When the reaction Ru(EtCp)2 → C14H17Ru* + H* (by C-H scission, on the surface's metal atoms; Ru(EtCp)2 = bis(ethylcyclopentadienyl)ruthenium) at a full inhibitor layer of diethyl sulfide (bound by Et2S → C2H5S* + C2H5*; 2.2 per nm²), less one molecule per cell, on bare TiN(100) surface (1.78 nm² supercell, gas pressure 10 Pa) is calculated with transition-state theory on r²SCAN+rVV10 (remark: not checked against measurements; no saddle was found; the inhibitors move aside, over an unknown barrier; the products lie above the transition state; with estimated vibrations), the log10 of the reactive sticking probability at 250 °C is -4.3.